Within r2SCAN meta-GGA, BeHg4S4Se in R3m (remark: doubtful: the gap is so narrow that the bands may be inverted) is found to have an electron effective mass of 0.04 electron masses.
MgHg2Te3 in Imm2 was studied in r2SCAN meta-GGA, where its electron effective mass equals 0.06 electron masses.
BiNa3S4 in I-43m was studied in r2SCAN meta-GGA, where its electron effective mass equals 0.65 electron masses.
ordered Cs1.25K0.75S0.5Se0.5 in Cm was studied in GGA-PBEsol, where its electron effective mass equals 0.34 electron masses.